Simulation summary

crystal & symmetry & system & theory & ionisation energy [eV] \\
\hline
Au₂RbK & Fm-3m & (110) face, 11.6 Å film & DFT-PBE & 3.40 \\
BiSbSeTe$_{2}$ & - & 2D slab & DFT-HSE06 & 5.52 \\
beta-Si3N4 & P63/m & (0001) surface, 4.4 Å film & DFT-PBEsol & 5.88 \\
tin monoxide & - & 2D slab & DFT-HSE06 & 5.98 \\